First-principles data

At the r2SCAN+SOC level, the (11-20) surface of Ta4ZnGaC2 (P-6m2) (4.6 Å film) shows a work function of 3.80 eV.
According to DFT (LDA), the (11-20) surface of TaWMo2C4 (P3m1) (4.4 Å film) has a work function of 4.57 eV.
At the DFT-PBEsol level, the (010) surface of FeCo5 (Cmmm) (5.3 Å film) shows a work function of 4.76 eV.
According to DFT-HSE06, the (11-20) surface of BaAg2Al (R-3m) (11.4 Å film) has a work function of 3.10 eV.